{"compound": "orthorhombic Al4IrNi2Pt", "space_group": "Pmm2, no. 25", "method": "BLYP", "volume [Å³/atom]": 13.9}